Relaxed structures from a DFT study of the reaction O-Zr(C5H5)(NMe2)2* + H2O → O-Zr(C5H5)(NMe2)(OH)* + HNMe2 (co-reactant's ligand exchange; following O-H* + ZrCp(NMe2)3 → O-Zr(C5H5)(NMe2)2* + HNMe2; the grafted Zr is bonded to one O and one OH of the surface) on hydroxylated hexagonal La2O3(0001), with 10.0 OH per nm²

They can include metastable forms and reference structures, such as a clean host or a free molecule. Learned potentials proposed many of the starting structures, and made any amorphous part.

A slab (C9H30La36N2O61Zr), relaxed in r2SCAN+rVV10 with the first 45 atoms held:
139
Lattice="11.7859 0 0 -5.893 10.2069 0 0 0 30" pbc="T T F"
O 1.963 1.134 6
O 5.892 1.134 6
O 9.82 1.134 6
O -0.001 4.536 6
O 3.927 4.536 6
O 7.856 4.536 6
O -1.966 7.938 6
O 1.963 7.938 6
O 5.892 7.938 6
La -0.001 2.267 6.603
La 3.928 2.267 6.603
La 7.856 2.267 6.603
La -1.965 5.67 6.603
La 1.963 5.67 6.603
La 5.892 5.67 6.603
La -3.93 9.072 6.603
La -0.001 9.072 6.603
La 3.928 9.072 6.603
O 3.926 0 8.106
O 7.855 0 8.106
O 11.784 0 8.106
O 1.962 3.402 8.106
O 5.891 3.402 8.106
O 9.82 3.402 8.106
O -0.002 6.805 8.106
O 3.926 6.805 8.106
O 7.855 6.805 8.106
La 1.96 1.131 9.585
La 5.888 1.131 9.585
La 9.817 1.131 9.585
La -0.005 4.533 9.585
La 3.924 4.533 9.585
La 7.853 4.533 9.585
La -1.969 7.936 9.585
La 1.96 7.936 9.585
La 5.888 7.936 9.585
O -0.004 2.265 10.241
O 3.924 2.265 10.241
O 7.853 2.265 10.241
O -1.968 5.668 10.241
O 1.96 5.668 10.241
O 5.889 5.668 10.241
O -3.933 9.07 10.241
O -0.004 9.07 10.241
O 3.924 9.07 10.241
O 5.88 1.057 12.038
O 1.897 1.163 12.027
O 9.886 1.166 12.036
O 5.887 7.908 11.978
O 3.969 4.58 12.097
O 7.787 4.583 12.082
O -1.909 7.894 12.098
O 1.93 7.912 12.104
O -0.003 4.55 12.268
La 3.897 2.23 12.678
La 7.87 2.231 12.685
La -2.052 5.646 12.745
La 5.881 5.749 12.722
La -3.946 9.089 12.723
La 0.003 9.073 12.663
La 3.965 9.1 12.736
La -0.004 2.228 12.816
La 2.034 5.656 12.77
O 5.876 2.909 14.157
O 5.993 9.859 14.157
O 2.449 3.206 14.312
O 9.229 3.246 14.344
O -3.977 7.176 14.321
O 3.988 7.264 14.33
O 3.647 0.197 14.396
O 8.106 0.292 14.402
H 5.869 3.728 14.709
O 0.017 8.684 15.014
O 1.688 5.828 15.128
O -1.65 5.858 15.085
O 5.841 5.286 15.345
O -0.091 2.273 15.364
La 5.91 7.889 15.588
La 5.88 0.823 15.666
La 1.986 1.334 15.75
La 8.071 4.709 15.811
La 9.612 1.405 15.884
La 3.655 4.619 15.871
La -1.991 7.97 15.961
La 2.021 7.994 16.021
La -0.021 4.574 16.103
O 4.157 2.294 16.634
O 7.43 2.478 16.703
O 4.183 9.292 16.69
O -4.06 9.343 16.861
O 1.793 3.562 17.345
O -0.003 6.844 17.264
O -1.925 3.672 17.352
O -3.458 6.466 17.526
O 1.337 9.925 17.472
H 4.421 2.148 17.579
O 3.453 6.426 17.558
H 4.313 9.047 17.613
H 7.548 2.292 17.659
H -4.306 8.972 17.716
O -1.254 9.783 17.677
H -2.145 10.071 17.907
H 2.115 3.374 18.23
H 9.522 3.509 18.237
H -2.886 6.108 18.214
H 5.06 6.842 18.179
H 6.694 6.827 18.192
H -0.017 7.132 18.179
O 5.884 7.388 18.193
H 2.911 6.091 18.281
H 9.309 0.366 18.42
H 4.675 3.955 18.785
H 6.385 3.519 18.984
Zr 6.295 0.136 19.117
H 10.034 1.827 19.162
C 9.308 1.006 19.302
N 5.041 1.937 19.316
C 5.384 3.341 19.378
H 2.98 2.431 19.493
N 7.964 1.47 19.564
H 1.576 7.441 19.696
H -1.14 7.51 19.739
H 3.362 0.735 19.789
C 3.738 1.752 19.925
H 9.721 0.398 20.129
C 0.953 8.12 20.262
C -0.464 8.155 20.282
H 5.341 3.75 20.4
H 8.565 3.182 20.675
C 7.987 2.247 20.788
H 3.74 1.958 21.008
H 6.983 2.519 21.107
C 1.42 9.133 21.133
C -0.862 9.177 21.17
H 2.455 9.361 21.34
H -1.88 9.44 21.411
H 8.461 1.692 21.616
C 0.297 9.779 21.696
H 6.218 0.398 22.391

A slab (C9H30La36N2O61Zr), relaxed in r2SCAN+rVV10 with the first 45 atoms held:
139
Lattice="11.7859 0 0 -5.893 10.2069 0 0 0 30" pbc="T T F"
O 1.963 1.134 6
O 5.892 1.134 6
O 9.82 1.134 6
O -0.001 4.536 6
O 3.927 4.536 6
O 7.856 4.536 6
O -1.966 7.938 6
O 1.963 7.938 6
O 5.892 7.938 6
La -0.001 2.267 6.603
La 3.928 2.267 6.603
La 7.856 2.267 6.603
La -1.965 5.67 6.603
La 1.963 5.67 6.603
La 5.892 5.67 6.603
La -3.93 9.072 6.603
La -0.001 9.072 6.603
La 3.928 9.072 6.603
O 3.926 0 8.106
O 7.855 0 8.106
O 11.784 0 8.106
O 1.962 3.402 8.106
O 5.891 3.402 8.106
O 9.82 3.402 8.106
O -0.002 6.805 8.106
O 3.926 6.805 8.106
O 7.855 6.805 8.106
La 1.96 1.131 9.585
La 5.888 1.131 9.585
La 9.817 1.131 9.585
La -0.005 4.533 9.585
La 3.924 4.533 9.585
La 7.853 4.533 9.585
La -1.969 7.936 9.585
La 1.96 7.936 9.585
La 5.888 7.936 9.585
O -0.004 2.265 10.241
O 3.924 2.265 10.241
O 7.853 2.265 10.241
O -1.968 5.668 10.241
O 1.96 5.668 10.241
O 5.889 5.668 10.241
O -3.933 9.07 10.241
O -0.004 9.07 10.241
O 3.924 9.07 10.241
O 5.882 1.055 12.039
O 1.896 1.171 12.031
O 5.875 7.922 11.958
O 9.893 1.152 12.051
O 3.973 4.574 12.096
O 7.783 4.565 12.072
O -1.905 7.892 12.099
O 1.944 7.915 12.123
O -0.014 4.559 12.277
La 3.903 2.233 12.67
La 7.873 2.226 12.687
La 5.893 5.768 12.738
La -3.95 9.078 12.719
La 0.003 9.069 12.661
La -0.005 2.246 12.797
La 2.037 5.648 12.753
La -2.084 5.651 12.753
La 3.985 9.083 12.759
O 5.882 2.888 14.171
O -4.05 7.11 14.195
O 6.06 9.809 14.23
O 2.446 3.221 14.301
O 9.225 3.244 14.348
O 3.642 0.181 14.4
O 8.108 0.275 14.426
O 4.047 7.247 14.354
H 5.856 3.714 14.716
O 0 8.69 15.013
O 1.676 5.845 15.101
O -1.709 5.875 15.116
O -0.103 2.274 15.331
O 5.819 5.247 15.375
La 5.872 0.822 15.675
La 1.964 1.316 15.709
La 5.983 7.843 15.667
La 8.046 4.674 15.843
La 9.62 1.393 15.89
La 3.633 4.615 15.855
La -1.993 7.979 15.981
La 2.018 8.009 15.989
La -0.037 4.579 16.058
O 4.126 2.285 16.634
O 7.429 2.443 16.735
O 4.188 9.26 16.679
O -4.079 9.443 16.945
O -3.744 6.654 17.246
O -0.007 6.85 17.233
O -1.908 3.638 17.334
O 1.771 3.621 17.347
O 1.325 9.894 17.487
H 4.395 2.145 17.575
O 3.312 6.42 17.597
H 4.309 9.03 17.607
H 7.555 2.252 17.688
O -1.273 9.776 17.683
H -4.182 8.96 17.771
H -2.157 10.108 17.88
H 7.446 6.677 18.003
H 2.059 3.368 18.227
H 2.69 5.98 18.188
H -0.023 7.092 18.161
H 9.601 3.605 18.253
H 4.593 6.898 18.267
H 9.286 0.328 18.425
O 5.509 7.315 18.473
H 4.696 3.928 18.792
H 6.398 3.479 19.026
Zr 6.275 0.098 19.125
H 10.007 1.794 19.163
C 9.293 0.964 19.31
N 5.039 1.907 19.334
H 2.97 2.388 19.444
C 5.388 3.309 19.399
H 5.492 7.573 19.397
N 7.951 1.411 19.595
H -1.14 7.449 19.713
H 1.576 7.412 19.695
H 3.359 0.706 19.797
C 3.723 1.73 19.915
H 9.724 0.356 20.131
C -0.477 8.099 20.266
C 0.94 8.075 20.266
H 5.328 3.718 20.421
H 8.564 3.106 20.723
C 7.977 2.176 20.825
H 3.698 1.965 20.992
H 6.973 2.453 21.143
C 1.388 9.086 21.149
C -0.894 9.113 21.155
H 2.417 9.327 21.369
H -1.917 9.37 21.383
H 8.443 1.609 21.651
C 0.253 9.721 21.701
H 6.158 0.337 22.401

A slab (C9H30La36N2O61Zr), relaxed in r2SCAN+rVV10 with the first 45 atoms held:
139
Lattice="11.7859 0 0 -5.893 10.2069 0 0 0 30" pbc="T T F"
O 1.963 1.134 6
O 5.892 1.134 6
O 9.82 1.134 6
O -0.001 4.536 6
O 3.927 4.536 6
O 7.856 4.536 6
O -1.966 7.938 6
O 1.963 7.938 6
O 5.892 7.938 6
La -0.001 2.267 6.603
La 3.928 2.267 6.603
La 7.856 2.267 6.603
La -1.965 5.67 6.603
La 1.963 5.67 6.603
La 5.892 5.67 6.603
La -3.93 9.072 6.603
La -0.001 9.072 6.603
La 3.928 9.072 6.603
O 3.926 0 8.106
O 7.855 0 8.106
O 11.784 0 8.106
O 1.962 3.402 8.106
O 5.891 3.402 8.106
O 9.82 3.402 8.106
O -0.002 6.805 8.106
O 3.926 6.805 8.106
O 7.855 6.805 8.106
La 1.96 1.131 9.585
La 5.888 1.131 9.585
La 9.817 1.131 9.585
La -0.005 4.533 9.585
La 3.924 4.533 9.585
La 7.853 4.533 9.585
La -1.969 7.936 9.585
La 1.96 7.936 9.585
La 5.888 7.936 9.585
O -0.004 2.265 10.241
O 3.924 2.265 10.241
O 7.853 2.265 10.241
O -1.968 5.668 10.241
O 1.96 5.668 10.241
O 5.889 5.668 10.241
O -3.933 9.07 10.241
O -0.004 9.07 10.241
O 3.924 9.07 10.241
O 5.868 1.045 12.018
O 9.887 1.186 12.041
O 5.878 7.946 11.963
O 1.903 1.167 12.052
O 3.962 4.567 12.1
O 7.774 4.565 12.085
O -1.907 7.877 12.119
O 1.941 7.901 12.127
O 0.022 4.558 12.314
La 3.906 2.227 12.699
La 7.848 2.21 12.684
La -2.059 5.628 12.725
La 5.882 5.786 12.711
La -3.957 9.079 12.744
La 0.004 9.067 12.656
La 3.98 9.126 12.746
La -0.005 2.23 12.816
La 2.065 5.653 12.812
O 5.879 2.756 14.245
O 6.073 9.861 14.231
O 9.162 3.231 14.346
O -4.041 7.124 14.292
O 3.646 0.096 14.447
O 8.118 0.285 14.439
O 2.532 3.157 14.406
O 3.987 7.415 14.363
H 5.817 3.674 14.627
O 0.057 8.65 14.997
O 5.761 5.201 15.111
O -1.695 5.836 15.075
O 1.797 5.8 15.212
O -0.135 2.316 15.338
La 5.902 0.768 15.745
La 1.917 1.278 15.736
La 8.011 4.719 15.72
La 5.89 7.837 15.708
La 9.579 1.456 15.926
La -1.984 7.978 15.867
La 2.112 8.012 15.961
La 3.716 4.525 16.059
La -0.007 4.6 16.111
O 4.112 2.091 16.814
O 4.398 9.488 16.806
O 7.297 2.554 16.88
O -3.983 9.314 16.905
O -0.123 6.819 17.202
O -1.98 3.727 17.28
O 3.856 6.714 17.273
O 1.752 3.499 17.404
O 7.549 6.473 17.375
O 1.518 9.946 17.468
H 6.129 3.72 17.731
H 4.119 9.2 17.681
O -1.077 9.52 17.694
H 4.251 1.976 17.768
H 7.477 2.27 17.802
H -4.165 9.048 17.811
H 6.201 5.269 17.875
H -1.89 9.97 17.949
O 5.598 4.504 17.997
H -0.195 7.224 18.068
H 9.477 3.696 18.181
H 4.059 6.564 18.202
H 1.985 3.303 18.316
H 7.842 6.676 18.268
H 9.383 0.743 18.562
H 1.615 6.895 18.989
Zr 0.57 10.039 19.187
H 9.753 2.249 19.447
C 9.211 1.29 19.49
H 2.707 0.763 19.556
N 7.795 1.456 19.739
H 3.766 2.944 19.654
N 4.8 1.102 19.812
C 1.355 7.587 19.776
H 5.503 3.084 19.883
H -2.242 9.536 20.006
H -0.828 7.216 20.082
C 3.573 0.41 20.157
C 4.639 2.492 20.165
H 3.295 8.568 20.228
H 9.711 0.712 20.29
C 0.067 7.762 20.347
C 2.242 8.453 20.443
H 7.881 3.26 20.864
C 7.664 2.186 20.99
H 3.292 0.572 21.211
H 4.454 2.634 21.245
H 6.666 2.093 21.409
C 0.177 8.718 21.385
C 1.517 9.15 21.437
H 8.375 1.815 21.747
H -0.627 9.073 22.011
H 1.918 9.891 22.111

A slab (C9H30La36N2O61Zr), relaxed in r2SCAN+rVV10 with the first 45 atoms held:
139
Lattice="11.7859 0 0 -5.893 10.2069 0 0 0 30" pbc="T T F"
O 1.963 1.134 6
O 5.892 1.134 6
O 9.82 1.134 6
O -0.001 4.536 6
O 3.927 4.536 6
O 7.856 4.536 6
O -1.966 7.938 6
O 1.963 7.938 6
O 5.892 7.938 6
La -0.001 2.267 6.603
La 3.928 2.267 6.603
La 7.856 2.267 6.603
La -1.965 5.67 6.603
La 1.963 5.67 6.603
La 5.892 5.67 6.603
La -3.93 9.072 6.603
La -0.001 9.072 6.603
La 3.928 9.072 6.603
O 3.926 0 8.106
O 7.855 0 8.106
O 11.784 0 8.106
O 1.962 3.402 8.106
O 5.891 3.402 8.106
O 9.82 3.402 8.106
O -0.002 6.805 8.106
O 3.926 6.805 8.106
O 7.855 6.805 8.106
La 1.96 1.131 9.585
La 5.888 1.131 9.585
La 9.817 1.131 9.585
La -0.005 4.533 9.585
La 3.924 4.533 9.585
La 7.853 4.533 9.585
La -1.969 7.936 9.585
La 1.96 7.936 9.585
La 5.888 7.936 9.585
O -0.004 2.265 10.241
O 3.924 2.265 10.241
O 7.853 2.265 10.241
O -1.968 5.668 10.241
O 1.96 5.668 10.241
O 5.889 5.668 10.241
O -3.933 9.07 10.241
O -0.004 9.07 10.241
O 3.924 9.07 10.241
O 5.88 1.057 12.041
O 1.898 1.162 12.028
O 9.887 1.166 12.037
O 5.885 7.908 11.979
O 3.968 4.58 12.1
O 7.786 4.581 12.081
O -1.909 7.893 12.099
O 1.931 7.912 12.105
O -0.002 4.55 12.269
La 3.898 2.231 12.678
La 7.87 2.232 12.685
La -2.053 5.644 12.743
La 5.883 5.749 12.722
La -3.946 9.087 12.722
La 0.002 9.073 12.663
La 3.964 9.101 12.736
La -0.003 2.228 12.815
La 2.033 5.658 12.769
O 5.875 2.908 14.16
O 6.003 9.859 14.163
O 2.447 3.201 14.315
O 9.23 3.249 14.344
O -3.981 7.167 14.317
O 3.985 7.274 14.337
O 3.648 0.188 14.399
O 8.107 0.298 14.404
H 5.867 3.728 14.71
O 0.026 8.684 15.015
O 1.693 5.826 15.13
O -1.647 5.861 15.079
O 5.836 5.285 15.346
O -0.095 2.27 15.367
La 5.911 7.889 15.591
La 5.885 0.821 15.668
La 1.982 1.326 15.748
La 8.07 4.715 15.806
La 9.608 1.408 15.889
La 3.654 4.612 15.874
La -1.986 7.971 15.957
La 2.027 7.991 16.023
La -0.023 4.572 16.095
O 4.154 2.282 16.636
O 7.425 2.486 16.705
O 4.188 9.295 16.694
O -4.053 9.339 16.862
O 1.793 3.569 17.348
O -0.006 6.841 17.261
O -1.928 3.68 17.351
O -3.451 6.467 17.525
O 1.352 9.93 17.472
H 4.418 2.135 17.577
O 3.463 6.423 17.56
H 4.314 9.045 17.617
H 7.542 2.301 17.661
H -4.296 8.965 17.717
O -1.239 9.769 17.681
H -2.128 10.064 17.91
H 2.086 3.399 18.247
H 9.515 3.525 18.235
H -2.87 6.101 18.201
H 5.071 6.838 18.18
H 6.705 6.826 18.193
H -0.035 7.123 18.177
O 5.894 7.386 18.196
H 2.926 6.088 18.287
H 9.322 0.375 18.428
H 4.637 3.917 18.799
H 6.354 3.515 19.01
Zr 6.312 0.124 19.12
H 10.034 1.85 19.153
C 9.317 1.023 19.304
N 5.041 1.905 19.331
H 2.949 2.291 19.4
C 5.354 3.316 19.397
N 7.969 1.474 19.568
H 1.556 7.401 19.627
H 3.414 0.647 19.826
H -1.154 7.527 19.764
C 3.728 1.69 19.905
H 9.739 0.428 20.135
C 0.968 8.084 20.224
C -0.446 8.15 20.293
H 5.294 3.722 20.42
H 8.557 3.192 20.677
C 7.987 2.253 20.791
H 3.681 1.965 20.972
H 6.98 2.515 21.111
C 1.488 9.074 21.09
C -0.79 9.166 21.21
H 2.534 9.278 21.263
H -1.792 9.448 21.492
H 8.467 1.701 21.619
C 0.4 9.737 21.701
H 6.363 0.343 22.407

A slab (C7H23La36NO61Zr), relaxed in r2SCAN+rVV10 with the first 45 atoms held:
129
Lattice="11.7859 0 0 -5.893 10.2069 0 0 0 30" pbc="T T F"
O 1.963 1.134 6
O 5.892 1.134 6
O 9.82 1.134 6
O -0.001 4.536 6
O 3.927 4.536 6
O 7.856 4.536 6
O -1.966 7.938 6
O 1.963 7.938 6
O 5.892 7.938 6
La -0.001 2.267 6.603
La 3.928 2.267 6.603
La 7.856 2.267 6.603
La -1.965 5.67 6.603
La 1.963 5.67 6.603
La 5.892 5.67 6.603
La -3.93 9.072 6.603
La -0.001 9.072 6.603
La 3.928 9.072 6.603
O 3.926 0 8.106
O 7.855 0 8.106
O 11.784 0 8.106
O 1.962 3.402 8.106
O 5.891 3.402 8.106
O 9.82 3.402 8.106
O -0.002 6.805 8.106
O 3.926 6.805 8.106
O 7.855 6.805 8.106
La 1.96 1.131 9.585
La 5.888 1.131 9.585
La 9.817 1.131 9.585
La -0.005 4.533 9.585
La 3.924 4.533 9.585
La 7.853 4.533 9.585
La -1.969 7.936 9.585
La 1.96 7.936 9.585
La 5.888 7.936 9.585
O -0.004 2.265 10.241
O 3.924 2.265 10.241
O 7.853 2.265 10.241
O -1.968 5.668 10.241
O 1.96 5.668 10.241
O 5.889 5.668 10.241
O -3.933 9.07 10.241
O -0.004 9.07 10.241
O 3.924 9.07 10.241
O 5.873 1.047 12.035
O 1.887 1.153 12.048
O 9.901 1.18 12.036
O 5.88 7.925 11.971
O 3.956 4.581 12.103
O 7.781 4.589 12.068
O -1.909 7.879 12.114
O 1.949 7.901 12.123
O 0.01 4.558 12.271
La 0.007 9.061 12.645
La 3.889 2.228 12.67
La 7.868 2.236 12.672
La -2.056 5.628 12.747
La 5.886 5.768 12.728
La -3.958 9.066 12.749
La 3.985 9.122 12.75
La -0.006 2.246 12.822
La 2.038 5.649 12.782
O 5.851 2.867 14.131
O 2.481 3.166 14.347
O 9.212 3.295 14.307
O -4.031 7.122 14.307
O 6.064 9.83 14.254
O 3.669 0.123 14.428
O 8.124 0.307 14.358
O 4.002 7.376 14.38
H 5.855 3.712 14.652
O 0.075 8.653 14.993
O -1.641 5.883 15.112
O 5.798 5.233 15.241
O 1.751 5.784 15.19
O -0.128 2.313 15.361
La 5.886 0.817 15.592
La 1.92 1.278 15.737
La 5.9 7.837 15.73
La 8.046 4.762 15.77
La 9.555 1.445 15.909
La 3.673 4.533 15.938
La -1.945 8.002 15.931
La 2.112 7.992 15.951
La -0.029 4.585 16.168
O 7.317 2.572 16.613
O 4.136 2.18 16.696
O 4.36 9.467 16.813
O -3.947 9.404 16.946
O 3.863 6.607 17.294
O -3.864 6.693 17.321
O -0.001 6.871 17.269
O 1.566 10.022 17.284
O 1.783 3.521 17.391
O -1.99 3.668 17.351
H 4.455 2.066 17.62
H 7.511 2.424 17.559
H -4.026 8.789 17.684
H 4.033 9.365 17.714
O -1.013 9.699 17.747
H -1.863 10.096 17.972
H 9.454 3.357 18.197
H 3.977 6.632 18.248
H -0.086 7.188 18.17
H 2.074 3.303 18.279
H 7.979 6.452 18.25
Zr 6.607 0.159 18.982
O 8.032 1.694 19.133
H 6.331 3.498 19.084
H 4.584 3.787 19.144
H 1.774 7.318 19.247
N 5.182 1.77 19.399
H 3.052 1.889 19.453
C 5.41 3.185 19.577
C 1.467 8.084 19.947
H 3.73 0.339 19.963
C 3.904 1.419 19.983
H 8.039 2.187 19.958
H -0.726 7.712 20.174
C 0.151 8.288 20.436
H 3.359 9.185 20.361
C 2.302 9.051 20.545
H 5.466 3.48 20.64
H 3.825 1.738 21.036
C 0.185 9.365 21.35
C 1.51 9.842 21.409
H -0.659 9.769 21.888
H 7.751 0.469 22.001

A slab (C7H23La36NO61Zr), relaxed in r2SCAN+rVV10 with the first 45 atoms held:
129
Lattice="11.7859 0 0 -5.893 10.2069 0 0 0 30" pbc="T T F"
O 1.963 1.134 6
O 5.892 1.134 6
O 9.82 1.134 6
O -0.001 4.536 6
O 3.927 4.536 6
O 7.856 4.536 6
O -1.966 7.938 6
O 1.963 7.938 6
O 5.892 7.938 6
La -0.001 2.267 6.603
La 3.928 2.267 6.603
La 7.856 2.267 6.603
La -1.965 5.67 6.603
La 1.963 5.67 6.603
La 5.892 5.67 6.603
La -3.93 9.072 6.603
La -0.001 9.072 6.603
La 3.928 9.072 6.603
O 3.926 0 8.106
O 7.855 0 8.106
O 11.784 0 8.106
O 1.962 3.402 8.106
O 5.891 3.402 8.106
O 9.82 3.402 8.106
O -0.002 6.805 8.106
O 3.926 6.805 8.106
O 7.855 6.805 8.106
La 1.96 1.131 9.585
La 5.888 1.131 9.585
La 9.817 1.131 9.585
La -0.005 4.533 9.585
La 3.924 4.533 9.585
La 7.853 4.533 9.585
La -1.969 7.936 9.585
La 1.96 7.936 9.585
La 5.888 7.936 9.585
O -0.004 2.265 10.241
O 3.924 2.265 10.241
O 7.853 2.265 10.241
O -1.968 5.668 10.241
O 1.96 5.668 10.241
O 5.889 5.668 10.241
O -3.933 9.07 10.241
O -0.004 9.07 10.241
O 3.924 9.07 10.241
O 5.895 7.91 11.947
O 1.897 1.144 12.028
O 5.87 1.074 12.033
O 9.888 1.176 12.02
O 3.959 4.562 12.104
O 7.787 4.578 12.065
O -1.901 7.883 12.114
O 1.95 7.918 12.119
O -0.019 4.566 12.392
La 0.013 9.085 12.648
La 3.88 2.234 12.679
La 7.871 2.243 12.691
La 5.88 5.763 12.747
La -3.955 9.049 12.738
La 4.007 9.105 12.732
La 0 2.22 12.774
La -2.103 5.658 12.792
La 2.053 5.669 12.762
O 5.837 2.868 14.152
O 4.05 7.232 14.248
O 6.074 9.736 14.233
O 8.149 0.27 14.323
O 2.348 3.191 14.327
O -3.993 7.101 14.294
O 3.612 0.145 14.43
O 9.212 3.333 14.376
H 5.868 3.711 14.68
O 0.007 8.674 14.969
O 1.688 5.829 15.155
O -1.647 5.905 15.222
O -0.179 2.136 15.279
O 5.84 5.211 15.289
La 5.863 0.847 15.672
La 1.907 1.232 15.713
La 5.895 7.801 15.733
La -0.028 4.388 15.806
La 2.138 8.041 15.845
La 3.637 4.623 15.893
La 8.06 4.72 15.908
La -1.985 8.037 15.922
La 9.491 1.364 15.961
O 4.096 2.283 16.662
O 7.374 2.53 16.748
O 4.338 9.417 16.799
O -4.008 9.401 16.959
O 1.517 9.96 17.113
O 3.913 6.598 17.198
O -1.807 3.648 17.333
O 1.705 3.612 17.328
O -3.858 6.717 17.365
O 0.247 7.478 17.524
H 7.155 2.141 17.644
H 4.194 2.249 17.619
O -1.138 9.832 17.624
H -4.069 8.761 17.678
H 3.943 9.217 17.669
H 3.67 7.058 18.014
H -1.975 10.085 18.024
H 0.345 6.735 18.126
H -1.995 3.541 18.269
H 1.758 3.483 18.277
H 7.827 6.531 18.304
Zr 0.671 9.364 18.807
O 2.64 8.586 18.993
N 6.707 1.356 19.234
H 8.797 1.164 19.329
H 5.746 3.237 19.394
H 4.678 1.817 19.497
H 8.2 2.823 19.589
H -1.789 7.385 19.614
C 7.988 1.752 19.778
C 5.67 2.198 19.77
H 2.836 8.13 19.815
C -1.077 7.943 20.205
H 0.61 6.507 20.435
H -2.098 9.899 20.504
C 0.191 7.487 20.619
C -1.231 9.272 20.656
H 8.059 1.617 20.874
H 5.679 2.274 20.873
C 0.817 8.535 21.334
C -0.061 9.633 21.359
H 6.023 0.375 21.834
H 1.791 8.501 21.8

A slab (C7H23La36NO61Zr), relaxed in r2SCAN+rVV10 with the first 45 atoms held:
129
Lattice="11.7859 0 0 -5.893 10.2069 0 0 0 30" pbc="T T F"
O 1.963 1.134 6
O 5.892 1.134 6
O 9.82 1.134 6
O -0.001 4.536 6
O 3.927 4.536 6
O 7.856 4.536 6
O -1.966 7.938 6
O 1.963 7.938 6
O 5.892 7.938 6
La -0.001 2.267 6.603
La 3.928 2.267 6.603
La 7.856 2.267 6.603
La -1.965 5.67 6.603
La 1.963 5.67 6.603
La 5.892 5.67 6.603
La -3.93 9.072 6.603
La -0.001 9.072 6.603
La 3.928 9.072 6.603
O 3.926 0 8.106
O 7.855 0 8.106
O 11.784 0 8.106
O 1.962 3.402 8.106
O 5.891 3.402 8.106
O 9.82 3.402 8.106
O -0.002 6.805 8.106
O 3.926 6.805 8.106
O 7.855 6.805 8.106
La 1.96 1.131 9.585
La 5.888 1.131 9.585
La 9.817 1.131 9.585
La -0.005 4.533 9.585
La 3.924 4.533 9.585
La 7.853 4.533 9.585
La -1.969 7.936 9.585
La 1.96 7.936 9.585
La 5.888 7.936 9.585
O -0.004 2.265 10.241
O 3.924 2.265 10.241
O 7.853 2.265 10.241
O -1.968 5.668 10.241
O 1.96 5.668 10.241
O 5.889 5.668 10.241
O -3.933 9.07 10.241
O -0.004 9.07 10.241
O 3.924 9.07 10.241
O 5.872 1.047 12.034
O 1.887 1.152 12.046
O 9.902 1.18 12.036
O 5.879 7.926 11.971
O 3.954 4.581 12.102
O 7.78 4.588 12.063
O -1.908 7.879 12.112
O 1.95 7.903 12.121
O 0.01 4.558 12.27
La 0.007 9.061 12.646
La 3.889 2.229 12.671
La 7.869 2.237 12.673
La -2.058 5.628 12.748
La 5.888 5.767 12.728
La -3.955 9.064 12.749
La 3.984 9.123 12.749
La -0.005 2.247 12.821
La 2.037 5.65 12.781
O 5.849 2.869 14.129
O 2.474 3.163 14.346
O 9.211 3.301 14.305
O -4.037 7.109 14.297
O 6.078 9.828 14.26
O 3.671 0.122 14.425
O 8.124 0.312 14.355
O 3.999 7.385 14.385
H 5.852 3.713 14.652
O 0.079 8.653 14.994
O -1.64 5.887 15.112
O 5.791 5.233 15.241
O 1.751 5.783 15.189
O -0.135 2.308 15.359
La 5.885 0.819 15.59
La 1.914 1.27 15.733
La 5.902 7.837 15.729
La 8.044 4.766 15.769
La 9.548 1.447 15.916
La 3.669 4.529 15.941
La -1.937 8.002 15.939
La 2.116 7.99 15.954
La -0.03 4.58 16.161
O 7.31 2.578 16.611
O 4.131 2.176 16.695
O 4.366 9.468 16.812
O -3.939 9.401 16.947
O -1.993 3.672 17.349
O 3.859 6.606 17.296
O -3.867 6.696 17.32
O -0.003 6.868 17.27
O 1.575 10.029 17.276
O 1.777 3.519 17.389
H 4.456 2.066 17.617
H 7.508 2.433 17.557
H -4.019 8.781 17.68
H 4.045 9.363 17.715
O -1.003 9.704 17.748
H -1.853 10.103 17.973
H 9.452 3.356 18.194
H 7.972 6.451 18.249
H -0.083 7.166 18.178
H 2.065 3.297 18.278
H 3.971 6.622 18.25
Zr 6.621 0.167 18.977
O 8.054 1.698 19.122
H 6.356 3.505 19.079
H 4.608 3.797 19.117
H 1.768 7.321 19.239
N 5.201 1.781 19.394
H 3.071 1.906 19.46
C 5.429 3.197 19.564
C 1.472 8.09 19.94
H 3.747 0.355 19.966
C 3.924 1.434 19.985
H 8.07 2.181 19.952
H -0.722 7.737 20.184
H 3.376 9.175 20.34
C 0.161 8.306 20.438
C 2.319 9.052 20.53
H 5.473 3.5 20.625
H 3.852 1.754 21.038
C 0.21 9.384 21.351
C 1.54 9.851 21.399
H -0.627 9.795 21.895
H 7.792 0.474 21.989
